First-principles data

1. TaN (P-62m), -1% biaxial strain in the (0001) plane: LDA calculated band gap 0.00 eV [experimental value: unstrained TaN (ε, hexagonal, P-62m): band gap = 0 eV (a metal, no gap)]
2. Ge3Si3N8 (P-6), +1.2% biaxial strain in the (0001) plane: HSE06 calculated smallest direct gap 4.489 eV
3. barium titanium tin oxide Ba2TiSnO6 (No. 225): HSEsol calculated band gap 4.62 eV
4. NiZnSn2 intermetallic (No. 164), under an applied pressure of 7.5 GPa: PBEsol average volume per atom 17.4 Å³/atom